With PBEsol, we obtain for a neutral Se vacancy (6-fold site) in Ni6MnSe8 in Fm-3m (30-atom cell) a density of states within about 0.4 eV of the Fermi level of 0.857 states/eV per atom, a spin polarisation near the Fermi level of 3.04 % and a largest spin moment on one atom of 3.098 μB.
Calculations on the (010) surface plane of monoclinic TaNSe in P2₁/c, monoclinic (t_film = 8.6 Å) with LDA yield an electron affinity of 6.04 eV.